Simulation summary

clean TiN (100) facet, reaction SiMe2Cl2 → SiMe2Cl* + Cl* (SiMe2Cl2 = dichlorodimethylsilane), 1.16 nm² cell / optB88-vdW//r2SCAN+rVV10 (remark: not checked against measurements) / adsorbed-product state energy with respect to the isolated reactants -1.58 eV
adsorbed N<sub>2</sub>O on fluorinated bixbyite-phase In<sub>2</sub>O<sub>3</sub>(111) with an F density of 10.1 nm⁻², coverage 0.56 per nm², intact / r2SCAN+rVV10 (remark: one of several forms of this termination) / net QTAIM charge of the adsorbate 0.03 e / shift in the local vacuum level above the surface upon adsorption -0.19 eV
gas-phase dissociation InCl2(StBu) → InCl(StBu) + Cl / r2SCAN-D4//ωB97X-D3(BJ) (remark: not checked against measurements) / 0 K bond dissociation energy 3.76 eV
amorphous 1:1:2 indium-gallium-zinc oxide, O atom (of a hydroxyl; neighbours Zn at 1.97 Å (which has 4 O), Zn at 2.05 Å (4 O), In at 2.31 Å (5 O); H at 0.986 Å; 0.99 Å from the defect) at interstitial H (charge -1; as a hydroxyl; nearest metals Zn at 2.4 Å, Zn at 2.4 Å, Zn at 2.5 Å, Ga at 2.8 Å and In at 3.0 Å) / LAK on r2SCAN geometries (remark: such values missed their lab check; a learned potential made the glass; it may ionize in a larger cell; metals trap two of the electrons, and in HSE06 such forms are almost never as stable as charge +1) / ¹⁷O NMR quadrupolar coupling parameter C_Q -5.73 MHz / η<sub>Q</sub> 0.40
pre-reaction complex of the gas-phase ligand exchange GaF<sub>3</sub> + SiH<sub>2</sub>Cl<sub>2</sub> → GaHF<sub>2</sub> + SiHCl<sub>2</sub>F, singlet / PBE0-D3(BJ)//ωB97X-D3(BJ) (remark: not checked against measurements) / enthalpy at 298 K with respect to the infinitely separated reactants -54.2 kJ mol⁻¹
polar orthorhombic Hf<sub>0.5</sub>Zr<sub>0.5</sub>O<sub>2</sub> whose cation sites are 3.12% La and 3.12% Ga, with 1.56% of the O sites vacant to compensate, stress-free, one quasi-random Hf15Zr15LaGaO63 cell, uniform polarization reversal with oxygen crossing the cation planes, through Pbcm / LDA (remark: not checked against measurements) / ferroelectric switching energy barrier 137.1 meV per formula unit / E<sub>reversed</sub> − E<sub>initial</sub> (dopants fixed in place) 1.4 meV per formula unit / ½ΔP on switching, c-axis component 66.7 μC cm⁻²
SiF<sub>3</sub>-GeH<sub>3</sub> cluster model of SiGe at the third transition state of silicon–germanium bond scission by HF<sub>2</sub>⁻ in water, 3 further explicit waters, etchant at 1 mol/L, associative path; at this point: Si-Ge breaks / ωB97M-V/SMD//B3LYP-D4 / Wiberg bond order (WBO) of the silicon–germanium bond to the leaving group 0.14 / intrinsic atomic orbital (IAO) charge on the Si center 2.04 e / IAO charge on the leaving Ge -0.36 e
the reaction C2H5* → CH3CH* + H* on Co(0001) / r2SCAN+rVV10//rev-vdW-DF2 (remark: the same calculation in rev-vdW-DF2 missed its lab check) / energy barrier for the surface reaction from the adsorbed initial state 0.72 eV
zinc-blende GaSb (F-43m), Al on Ga's site, neutral, 1e20 defects/cm³ / r2SCAN + T-matrix and Boltzmann transport (remark: this method missed its lab check) / phonon thermal conductivity k<sub>ph</sub> at 300 K for a Casimir length of 20 nm 4.34 W/m-K / phonon thermal conductivity k<sub>ph</sub> at 300 K for a Casimir length of 100 nm 9.98 W/m-K / phonon thermal conductivity k<sub>ph</sub> at 300 K for a Casimir length of 1000 nm 21.0 W/m-K
Co(CH<sub>2</sub>CHCH)* → Co* + CH<sub>2</sub>CHCH* on the Co/Si-terminated CoSi(100) surface / harmonic transition-state theory on RPBE//rev-vdW-DF2 / log10 of the forward rate coefficient in s⁻¹ at 200 °C -1.7 / log10 of the forward rate coefficient in s⁻¹ at 300 °C 0.8 / log10 of the forward rate coefficient in s⁻¹ at 400 °C 2.6 / log10 of the backward rate constant in site⁻¹ s⁻¹ at 300 °C and unit coverages 5.6
gas-phase ligand-exchange reaction Ga(CH<sub>3</sub>)<sub>3</sub> + SiH<sub>2</sub>Cl<sub>2</sub> → Ga(CH<sub>3</sub>)<sub>2</sub>Cl + SiH<sub>2</sub>ClCH<sub>3</sub> / ωB97M-V//ωB97X-D3(BJ) (remark: not checked against measurements) / ΔH<sub>r</sub>(T = 298 K) -64.0 kJ mol⁻¹ / Gibbs free energy of reaction at 100 °C and 1 bar -65.9 kJ mol⁻¹ / Gibbs free energy of reaction at 200 °C and 1 bar -66.8 kJ mol⁻¹ / Gibbs free energy of reaction at 300 °C and 1 bar -67.6 kJ mol⁻¹ / Gibbs free energy of reaction at 400 °C and 1 bar -68.6 kJ mol⁻¹
Cu(iPr-amd) adsorbed on Cu(111), iPr-amd: N,N'-diisopropylacetamidinate / detailed balance with unit sticking on rev-vdW-DF2 (remark: this method missed its lab check on binding energies) / log10 k<sub>des</sub>(200 °C) in s⁻¹ -11.1 / log10 k<sub>des</sub>(300 °C) in s⁻¹ -5.8 / log10 k<sub>des</sub>(400 °C) in s⁻¹ -2.1
a free-standing (101) film of 8 cation layers cut from tetragonal (P42/nmc) Hf0.5Zr0.5O2, indexed on a 3.6 × 3.6 × 5.2 Å cell, Hf and Zr in alternate planes, with 4 H2O taken up on each face per 45 Å² cell / one-shot HSE06 on r2SCAN+rVV10 orbitals and geometries (remark: not checked against measurements; sensitive to the arrangement of H; the k-mesh can miss a band edge) / average bulk-based EA of the two surfaces 0.47 eV
C15 LaNi<sub>2</sub>, r2SCAN structure / PBEsol + Boltzmann transport with a constant mean free path (remark: not checked against measurements) / transverse orbital magnetoresistance Δρ/ρ at Bλ = 100 T nm (averaged over three axes) 0.58 % / transverse orbital magnetoresistance Δρ/ρ at Bλ = 1000 T nm (averaged over three axes) 34 % / longitudinal Lorentz-force magnetoresistance Δρ/ρ<sub>0</sub> (three-axis mean, B × mean free path = 100 T nm) 0.13 % / longitudinal Lorentz-force magnetoresistance Δρ/ρ<sub>0</sub> (three-axis mean, B × mean free path = 1000 T nm) 3.4 %
H-Si(111) surface with each top Si atom singly terminated, etch step (*Si)Si(OH)3 + H2O(g) + NH3(g) → *SiH + NH3(g) + Si(OH)4(g) (H2O breaking the last Si-Si back bond, with NH3 as the proton's relay; once the site has reacted with 2 H2O), 1.15 nm² cell / HSE06-D3(BJ)//r2SCAN+rVV10 (remark: r2SCAN+rVV10 missed its lab check on barriers; a higher saddle may lie on the way) / activation energy from the adsorbed state 0.90 eV / transition state energy E<sub>TS</sub> referenced to the free reactants -0.14 eV
gaseous IrHF, name: fluorohydridoiridium / B2GP-PLYP-D3(BJ)//ωB97X-D3(BJ) (remark: not checked against measurements; a ground state's spin is unsure) / VIE 9.57 eV / adiabatic ionization potential 9.42 eV / adiabatic electron affinity (AEA) 2.63 eV
5-atom Al cluster on Ru(0001), with a full layer of H in fcc hollows, lowest heaped or upright form / r2SCAN+rVV10 / shortest Al-Al bond length in the cluster 2.59 Å / nearest-neighbor distance to a surface H atom 1.95 Å / Σq_Bader over the cluster atoms 4.92 e / Σm_Hirshfeld over the cluster atoms (spin only) 0.6 μ_B / adhesion energy of the cluster to the support, without cluster relaxation energy (positive = attractive) 8.46 eV
gas-phase reaction Ru(C6H6) + C6H5OH → RuH(OC6H5)(C6H6), second reactant: a molecular model of a phenolic hydroxyl; surface modeled: an oxidised carbon mask, or a resist / PW6B95-D3(BJ)//ωB97X-D3(BJ) (ωB97X-V for some structures) (remark: not checked against measurements) / ΔH<sub>r</sub>(T = 298 K) -163.2 kJ mol⁻¹
amorphous InGaZnO<sub>4</sub>, Zn atom (bonded to 4 O; 3.47 Å from the defect) at an O vacancy (charge +2; the missing O was bonded to 1 In, 1 Ga and 2 Zn; nearest metals Zn at 1.9 Å, Ga at 2.1 Å, Zn at 2.5 Å, In at 3.0 Å and Ga at 3.1 Å) / r2SCAN (remark: not checked against measurements; a learned potential made the glass; without the cell's charged background, about 0.2 eV higher per unit of positive charge; with the core hole its sign may differ) / initial-state Zn 1s core-level binding energy shift relative to the Zn average in the defect-free film 0.53 eV / Zn 1s binding energy shift in the initial-state approximation, relative to the same atom without the defect 0.30 eV
hydrogenated amorphous silicon, with 10% H (modelled as H12Si108), one NH3 molecule, at one cell's bottleneck, centred 1.01 Å from the nearest atom of the undisturbed glass, closest contact N to Si 1.89 Å, at the transition state / r2SCAN+rVV10 (remark: a learned potential made the glass; bonds of the glass change; for the intact gas, which may also react with the glass; the gas only turns or shifts at the saddle; the barrier is only a lower bound for its path; a lower path may be missing; the top is approximate, as no saddle converged) / harmonic wavenumber ν̃ of the 7th highest guest mode in a rigid glass matrix 790 cm⁻¹ / harmonic wavenumber ν̃ of the 8th highest guest mode in a rigid glass matrix 740 cm⁻¹ / harmonic wavenumber ν̃ of the 9th highest guest mode in a rigid glass matrix 490 cm⁻¹ / harmonic wavenumber ν̃ of the 10th highest guest mode in a rigid glass matrix 220 cm⁻¹ / harmonic wavenumber ν̃ of the 11th highest guest mode in a rigid glass matrix 170 cm⁻¹
Pb2ZrTiO6 (R3m), Si on Pb's site, on the 3a site with 9 O neighbours at a mean 2.77 Å / r2SCAN with HSE06 band edges / maximum stable charge state 2 e / lowest stable net charge 0.00 e
amorphous Al2O3 with 7.2 OH per nm², reaction [C6H5S]* + MoO2Cl2 → Cl* + [C6H5S]MoO2Cl at a full inhibitor layer of benzenethiol (bound by PhSH + OH* → C6H5S* + H2O; 2.7 per nm²), 1.11 nm² cell, gas at 10 Pa / transition-state theory on optB88-vdW//r2SCAN+rVV10 (remark: not checked against measurements; from a constrained structure, not a true saddle; one patch of a glass that a learned potential made; the slab has a lower form; with estimated vibrations) / log10 of the net rate per site in s⁻¹ at 250 °C, ignoring competing reactions 4.2 / log10 of the net rate per site in s⁻¹ at 400 °C, ignoring competing reactions 4.2 / log10 of the net rate per site in s⁻¹ at 550 °C, ignoring competing reactions 4.1
dried amorphous SiO<sub>2</sub> substrate with exposed, strained silicon sites and 1.4 × 10¹⁴ free OH groups per cm², F atom (in C5HF6O2; bonded to C; one of 6 alike) of reacted hexafluoroacetylacetone (enol) (split into C5HF6O2 (on Si) and H (on O)), coverage 0.69 per nm² / r2SCAN ΔSCF on r2SCAN+rVV10 geometries (remark: not checked against measurements; one small patch, and a learned potential made the glass; the surface is metastable, as it has a lower form; other products may be lower) / shift in fluorine 1s binding energy from that of fluorine bonded to carbon in Hhfac vapor at 1.34 Å from the neighboring heavy atom -0.84 eV / initial-state part of the F 1s shift (relative to F bonded to C in gaseous Hhfac, 1.34 Å from its heavy neighbour) -0.21 eV / final-state (screening) part of the F 1s shift (relative to F bonded to C in gaseous Hhfac, 1.34 Å from its heavy neighbour) -0.63 eV
the reaction Rh(cyclo[CCHCHCHCH])(CO)2* → Rh(CO)2* + cyclo[CCHCHCHCH]* on Rh(211) / harmonic transition-state theory on rev-vdW-DF2 (remark: this method missed its lab check on barriers; the saddle has no imaginary mode on a rigid slab; the barrier may be too low, as DFT didn't follow the whole path) / log10 of the forward rate coefficient in s⁻¹ at 200 °C 4.7 / log10 of the forward rate coefficient in s⁻¹ at 300 °C 6.1 / log10 of the forward rate coefficient in s⁻¹ at 400 °C 7.1 / log10 of the backward rate constant in site⁻¹ s⁻¹ at 300 °C and unit coverages 4.8